Simulation summary

| formula | symmetry | system | theory | remark | result |
|---|---|---|---|---|---|
| A15 PtCr3 | - | tin atom occupying a platinum lattice site, 1 out of 8 | DFT (PBEsol) | - | density of states within about 0.4 eV of the Fermi energy 1.257 states/eV per atom |
| CaIn2Bi | P4/mmm | neutral Ca interstitial, 32-atom cell | DFT (PBEsol) | - | density of states within about 0.4 eV of the Fermi energy 0.425 states/eV per atom |
| monoclinic Bi2Ag2RbCs3 | Pm, No. 6 | neutral bismuth vacancy (site 2 of 2), 32-atom simulation cell | r2SCAN meta-GGA | - | net μ_spin per cell 1 μB; maximum spin magnetic moment on a single atom 0.047 μB |
| Mg2PbSnS4 | P2/m | neutral Mg vacancy (site 2 of 2), 32-atom cell | DFT (PBEsol) | - | calculated gap between the highest occupied and lowest unoccupied levels 0.122 eV |
| B2 PtSc | - | (110) slab, d_slab = 13.8 Å | HSE12 | doubtful: it includes the strain energy of another functional's geometry | surface energy σ 1.3 J/m^2 |
| tetragonal Zn3BeTe4 | I-42m, No. 121 | (100) slab, d_slab = 11.9 Å | HSE06 hybrid DFT | - | surface energy σ 0.8 J/m^2 |
| monoclinic SrAsP2 | Cm, No. 8 | - | r2SCAN meta-GGA | - | reflectivity R(λ = 589 nm) 34.93 %; real part of the complex refractive index at 589 nm 3.771; extinction coefficient at 589 nm 0.647; real part of the complex refractive index at 193 nm 1.881; extinction coefficient at 193 nm 2.330 |
| hexagonal Zn3NiPt2La3 | P-62m, No. 189 | neutral platinum vacancy, 27 atoms per supercell, pure elements as reference | MACE-MPA-0 (machine-learned potential) | - | E_f 2.3 eV |
| orthorhombic Ni2SrBa3H8 | Amm2, No. 38 | - | PET-OMat-S (machine-learned potential) | - | polycrystalline transverse sound velocity 1.806 km/s; Debye temperature (elastic) 233.9 K |
| rhombohedral Zn3Cd4SeTe6 | R3m, No. 160 | - | HSE06 hybrid DFT | - | calculated width of the largest electronic gap close to EF 1.388 eV; calculated gap between the highest occupied and lowest unoccupied levels 1.388 eV |
| tetragonal SnZrMg | P4/nmm, No. 129 | (100) slab, d_slab = 10.2 Å | HSE12 | doubtful: it includes the strain energy of another functional's geometry | surface energy σ 1.4 J/m^2 |
| monoclinic AlInCu2S2Se2 | C2, No. 5 | - | DFT-LDA | doubtful: it includes the strain energy of another functional's geometry | heat of formation -0.6 eV per atom |